formula & space group & theory & result & measured \\
\hline
beta-Cr2N & P-31m & PBE & bulk modulus 203 GPa & bulk modulus = 275 GPa \\
Zr$_4$CrSi$_3$ & I4/mcm & PBE & crystal density 5.96 g/cm³; formation energy with respect to competing phases 86 meV/atom; cohesive energy (E$_{coh}$) 6.04 eV per atom; DOS at E$_F$ 0.57 per eV per atom & - \\